Calculated properties

| Compound | Case | Functional | Remark | Result |
|---|---|---|---|---|
| N on O's site near the interface of amorphous HfO2 on amorphous SiO2 | 1.3 Å into the amorphous HfO2 from interface 1, at a site bonded to 3 Hf | HSE | one site in one model | net spin moment (charge state +4) 1 μB; length of the N atom's shortest bond, to O (charge state +4) 1.282 Å; intrinsic atomic orbital (IAO) charge of the N atom (charge state +4) 0.11 e; largest Hirshfeld spin of one atom, on N (charge state +4) 0.55 μB |
| In-on-P substitution close to the interface of a pseudomorphic In0.5Ga0.5As layer on InP(001) | 2.1 Å inside the InP layer from interface no. 1, 4-fold In coordination | HSE | one site in one model | net spin moment (charge state +2) 2 μB; length of the In atom's shortest bond, to In (charge state +2) 2.846 Å; intrinsic atomic orbital (IAO) charge of the In atom (charge state +2) 0.09 e; largest Hirshfeld spin of one atom, on In (charge state +2) 0.55 μB |
| O vacancy with extra NH, near the a-La2O3/a-SiO2 interface | 0.5 Å from interface 1 on the amorphous La2O3 side | HSE | one site in one model; the passivant doesn't stay bonded at the defect; its depth differs with its charge | net spin moment (charge state +3) 1 μB; largest Hirshfeld spin of one atom, on N (charge state +3) 0.54 μB |
| interstitial H near the interface of Al2O3 on cation-terminated In0.5Ga0.5As(001) | 0.1 Å into the amorphous Al2O3 from interface 1, the upper cation-terminated (001) face of In0.5Ga0.5As against Al2O3, bonded to 1 O at charge +1, bonded to 1 O at charge -1 | HSE | one site in one model; the H stays a proton, with its electrons on the stack's own atoms | net spin moment (charge state 0) 1 μB; length of the H atom's shortest bond, to O (charge state 0) 1.004 Å; intrinsic atomic orbital (IAO) charge of the H atom (charge state 0) 0.39 e; largest Hirshfeld spin of one atom, on In (charge state 0) 0.32 μB |
| interstitial O near the interface of SiO2 on Si(001) | 2.8 Å into the Si from interface 1, bonded to 2 Si at charge 0 | HSE | one site in one model | net spin moment (charge state 0) 0.00 μB; length of the O atom's shortest bond, to Si (charge state 0) 1.621 Å; intrinsic atomic orbital (IAO) charge of the O atom (charge state 0) -0.91 e |
| W_Zn with added H near the a-HfO2/a-InGaZn4O7 interface | 2.7 Å from interface 1 on the amorphous InGaZn4O7 side | HSE | one site in one model | net spin moment (charge state +3) 0.00 μB |
| interstitial Si near the interface of HfO2/SiO2 on Si(001) | 0.4 Å into the amorphous SiO2 from interface 2, the first interface of SiO2 with HfO2, bonded to 3 O + 1 Si at charge +2, bonded to 3 O + 1 Si at charge 0 | HSE | one site in one model | net spin moment (charge state +2) 0.00 μB; length of the Si atom's shortest bond, to O (charge state +2) 1.611 Å; intrinsic atomic orbital (IAO) charge of the Si atom (charge state +2) 1.41 e |
| V_Si decorated with H near the a-SiO2/a-InGaZnO4 interface | 1.8 Å from interface 1 on the amorphous SiO2 side | HSE | one site in one model; the passivant doesn't stay bonded at the defect; its depth differs with its charge | net spin moment (charge state +3) 2 μB; length of the H atom's shortest bond, to O (charge state +3) 0.995 Å; intrinsic atomic orbital (IAO) charge of the H atom (charge state +3) 0.36 e; largest Hirshfeld spin of one atom, on O (charge state +3) 1.00 μB |
| O_i near the SiO2/Si-strained Si0.5Ge0.5(001) interface | Si0.5Ge0.5, 1.7 Å from interface 1, bonding to Si: 2 at charge 0, 3 at charge -2 | HSE | one site in one model; its depth differs with its charge | net spin moment (charge state -2) 0.00 μB; length of the O atom's shortest bond, to Si (charge state -2) 1.827 Å; intrinsic atomic orbital (IAO) charge of the O atom (charge state -2) -0.92 e |
| an O vacancy near the interface of amorphous ZrO2 on amorphous SiO2 | 4.1 Å into the amorphous SiO2 from interface 2, at a site bonded to 2 Si | HSE | one site in one model | net spin moment (charge state +1) 1 μB; shortest distance across the vacancy, Si-Si (charge state +1) 4.14 Å; largest Hirshfeld spin of one atom, on Si (charge state +1) 0.65 μB |
| O vacancy with added H near the amorphous HfO2/amorphous Al2O3 interface | 1.9 Å from interface 1 on the amorphous Al2O3 side | HSE | one site in one model; the passivant doesn't stay bonded at the defect | net spin moment (charge state +2) 1 μB; length of the H atom's shortest bond, to O (charge state +2) 0.984 Å; intrinsic atomic orbital (IAO) charge of the H atom (charge state +2) 0.37 e; largest Hirshfeld spin of one atom, on Al (charge state +2) 0.41 μB |
| near-interfacial O_i defect in an a-HfO2/a-InGaZnO4 stack | 5.5 Å deep in the a-HfO2 layer measured from interface 2, with bonds to 2 Hf and 1 O when charged +2, and to 3 Hf when charged -2 | HSE | one site in one model; its depth differs with its charge | net spin moment (charge state -1) 1 μB; length of the O atom's shortest bond, to Hf (charge state -1) 2.230 Å; intrinsic atomic orbital (IAO) charge of the O atom (charge state -1) -0.54 e; largest Hirshfeld spin of one atom, on O (charge state -1) 0.70 μB |
| V_Al near the interface of coherently strained Al0.25Ga0.75N on GaN(0001) | d = 4.2 Å from interface 1 into Al0.25Ga0.75N, the Ga face (0001) of GaN against Al0.25Ga0.75N, 4-fold N coordination | HSE | one site in one model | net spin moment (charge state -2) 1 μB; shortest distance across the vacancy, N-N (charge state -2) 3.46 Å; largest Hirshfeld spin of one atom, on N (charge state -2) 0.75 μB |
| near-interface Ga vacancy, HfO2 on (0001) GaN | 1.6-Å depth in GaN relative to interface 2, (000-1) (N-polar) GaN face adjoining HfO2, bonded to 4 N atoms | HSE | one site in one model; the defect moves or rebonds away from this site | net spin moment (charge state +4) 1 μB; shortest distance across the vacancy, N-N (charge state +4) 1.37 Å; largest Hirshfeld spin of one atom, on N (charge state +4) 0.41 μB |
| Li_i near the SiO2/Si3N4 interface | 3.2 Å into the amorphous SiO2 from interface 2, bonded to 3 O at charge +1 | HSE | one site in one model | net spin moment (charge state +1) 0.00 μB; length of the Li atom's shortest bond, to O (charge state +1) 1.977 Å; intrinsic atomic orbital (IAO) charge of the Li atom (charge state +1) 0.83 e |
| C substituting for an outer N atom in free-standing monolayer WSi2N4 | - | HSE | such sites, shapes and spins missed their lab check | net spin moment (charge -1) 0.0 μB; distance from the C atom to its nearest neighbour, Si (charge -1) 1.76 Å; Bader charge of the C atom (charge -1) -2.84 e |